Calculated properties

DFT-HSE06 run on V_O with 2 F added near the interface of Al2O3 on Ga-terminated GaAs(001), 0.1 Å into the amorphous Al2O3 from interface 1, the upper cation-terminated (001) face of GaAs against Al2O3 (remark: one site in one model; includes a wider rearrangement of the stack; a lower structure may be missing; not checked against measurements) finished: ΔE_rxn for passivation at EF = (EC + EV)/2 of GaAs (molecular F2 reservoir, negative = exothermic) = -6.80 eV, passivation reaction energy (negative if exothermic) from 2 HF, releasing H2 (Fermi level at mid-gap of GaAs) = -0.99 eV